Within DFT (PBEsol), CaRh₂InSi in I4mm (under an applied pressure of 5 GPa) is found to have a density of states N(E) averaged over approximately EF ± 0.2 eV of 0.411 states/eV per atom.
LaIrSi₃ in I4mm was studied in OFR2, where its density of states N(E) averaged over approximately EF ± 0.2 eV equals 0.322 states/eV per atom.
ScAu₂Zn in P4/mmm was studied in DFT (PBEsol), where its density of states N(E) averaged over approximately EF ± 0.2 eV equals 0.421 states/eV per atom, its ⟨vF⟩ equals 7.047 10⁵ m/s, its VRH shear modulus G equals 31.90 GPa, its VRH Young's modulus equals 88.17 GPa, its elastic constant C11 equals 143.9 GPa and its elastic constant C12 equals 103.2 GPa.
Within DFT (PBEsol), 4H-Au in P6₃/mmc is found to have a density of states N(E) averaged over approximately EF ± 0.2 eV of 0.294 states/eV per atom and a ⟨vF⟩ of 12.94 10⁵ m/s.
Ti₄VPd₃ in P4/mmm was studied in DFT (LDA), where its density of states N(E) averaged over approximately EF ± 0.2 eV equals 1.200 states/eV per atom.
NiGa₂Al₆ in P6̄2m was studied in hybrid DFT (HSE06), where its density of states N(E) averaged over approximately EF ± 0.2 eV equals 0.184 states/eV per atom.
Fe₂Co₃Ge in P3̄m1 (-1% uniaxial strain parallel to [0001]) was studied in DFT (LDA), where its density of states N(E) averaged over approximately EF ± 0.2 eV equals 0.784 states/eV per atom, its electron spin polarization in an energy window around EF equals -54.89 % and its max. atomic spin moment ms equals 2.942 Bohr magnetons.
TaNi₅ in Cmmm was studied in DFT (PBEsol), where its density of states N(E) averaged over approximately EF ± 0.2 eV equals 0.806 states/eV per atom.
Within DFT (LDA), Ti₄W₅ in P3̄m1 is found to have a density of states N(E) averaged over approximately EF ± 0.2 eV of 1.275 states/eV per atom.
Ta₅Si in R3̄m was studied in TM (remark: doubtful: the cells may differ in a second way, such as a distortion that only some of them made, so their differences needn't come from the stated change), where its density of states N(E) averaged over approximately EF ± 0.2 eV equals 0.782 states/eV per atom.
SiSe2F5 in C2/m (+0.75% shear strain between [100] and [010]) was studied in v2-sregTM, where its density of states N(E) averaged over approximately EF ± 0.2 eV equals 0.116 states/eV per atom.
Zr₂InN in R3m was studied in DFT (LDA), where its density of states N(E) averaged over approximately EF ± 0.2 eV equals 0.464 states/eV per atom and its ⟨vF⟩ equals 3.682 10⁵ m/s.